Simulation summary

Formula & Case & Method & Remark & Result \\
\hline
M-phase (P21/c) HfO$_{2}$ (001) film with 6 layers of metal ions and vacuum on both sides & with 2 × (O replaced by 2 F) on each face per 26 Å² cell & r2SCAN+rVV10 & not checked against measurements; the k-mesh can miss a band edge & average ionization potential of the two surfaces 9.59 eV; electron affinity averaged over both surfaces 4.90 eV; calculated bandgap energy (counting any surface states) 4.69 eV \\
freestanding ZrO$_{2}$ membrane with (110) faces and 8 cation layers, derived from the polar oIII polymorph (Pca2_1) & polar axis c, bare & HSE06 on r2SCAN+rVV10 geometries & not checked against measurements; the k-mesh can miss a band edge & average ionization potential of the two surfaces 6.50 eV; electron affinity averaged over both surfaces 1.44 eV; calculated bandgap energy (counting any surface states) 5.07 eV \\
M-phase (P21/c) Hf$_{0.5}$Zr$_{0.5}$O$_{2}$ (110) film with 8 layers of metal ions and vacuum on both sides & Hf and Zr in alternate planes, with 3 H2O taken up on each face per 38 Å² cell & one-shot HSE06 on r2SCAN+rVV10 orbitals and geometries & not checked against measurements; sensitive to the arrangement of H; the k-mesh can miss a band edge & E$_{vac}$ − E$_{VBM}$ at the surface with the higher E$_{vac}$ 6.99 eV; ionization energy (IE) on the side with the lower vacuum energy 6.88 eV; EA (higher-vacuum-level surface) 1.30 eV; EA (lower-vacuum-level face) 1.19 eV; calculated bandgap energy (counting any surface states) 5.69 eV \\